Ca<sub>5</sub>Cu<sub>2</sub>In (Fmmm) by HSE06 → mean density of states in a window of roughly ±0.4 eV centred on E<sub>F</sub> 0.518 states/eV per atom
HfFeNi4 (R3m) by PBEsol → compression modulus 204 GPa
YMnPt<sub>6</sub> (P4/mmm), neutral H<sub>i</sub>, 32-atom cell by PBEsol → mean density of states in a window of roughly ±0.4 eV centred on E<sub>F</sub> 0.703 states/eV per atom, spin polarization P close to the Fermi level 19.10 %, total spin moment m<sub>s</sub> of the cell 16.18 μB, maximum local spin moment 3.822 μB
CsKO2 (C2/c), Sr substituting for K, 1 in 8 by r2SCAN+D3(BJ) → calculated largest gap near E<sub>F</sub> 2.067 eV, calculated E<sub>gap</sub> (HOMO-LUMO) 0.000 eV
(010)-oriented In<sub>5</sub>AsSb<sub>4</sub> surface (Cm), 9.1 Å film by PBEsol → ionization potential (IP) 4.65 eV
Hf<sub>4</sub>Ir<sub>3</sub>Cu (Pmm2) by TM → mean density of states in a window of roughly ±0.4 eV centred on E<sub>F</sub> 0.619 states/eV per atom
Cs<sub>2</sub>IrClBr<sub>5</sub> (I4mm) by PBEsol → frequency of the lowest Γ-point optical mode (negative values denote imaginary frequencies) 39.96 1/cm
TiMoSiGe (Pmm2), In substituting for Ge, 1 in 8 by PBEsol → mean density of states in a window of roughly ±0.4 eV centred on E<sub>F</sub> 0.642 states/eV per atom